DFT results

1. Si(110) surface with all other surface sites capped by H, reaction GeH3CH3(g) → GeH2CH3* + H* (dissociative adsorption) at two bonded surface atoms (bare Si and bare Si), 1.25 nm² cell: r²SCAN+rVV10 ΔE_ZPE of the intrinsic activation barrier (adsorbed state → TS) -0.02 eV, ΔZPE of the transition state relative to the separated reactants 0.01 eV, zero-point energy correction to the adsorption energy before reaction 0.03 eV, change in the product's energy relative to the separated reactants on including ZPE 0.07 eV
2. adsorbate-free Si-terminated Ge(001) surface with 2×1 periodicity, reaction SiH2Cl2(g) → SiH2Cl* + Cl* (dissociative adsorption; the two halves go to the two atoms of one dimer) at whichever two nearby dimer atoms give the lowest path (bare Si and bare Si), 2.56 nm² cell: r²SCAN+rVV10 ΔE_ZPE of the intrinsic activation barrier (adsorbed state → TS) -0.01 eV, ΔZPE of the transition state relative to the separated reactants 0.01 eV, zero-point energy correction to the adsorption energy before reaction 0.01 eV, change in the product's energy relative to the separated reactants on including ZPE 0.02 eV